Calculated properties

| compound | system | functional | remark | Rice-Wang strengthening energy per solute atom (positive = strengthening, negative = embrittling), solute in its most stable site on either fracture surface [eV] |
|---|---|---|---|---|
| Cu (fcc) sigma-9 (221)[1-10] symmetric tilt boundary containing Pb | A = 0.77 nm² per solute | RPBE | only its sign in r2SCAN was checked against measurements | -1.70 |